Formula & Space group & Method & Energy relative to the composition-weighted average of InGa$_{3}$Al$_{2}$N$_{6}$ and InGa$_{3}$Al$_{2}$As$_{6}$ in their Cm forms [meV/atom] \\
\hline
Al$_{2}$As$_{5}$Ga$_{3}$InN & Cm & GGA-PBE & 157.8 \\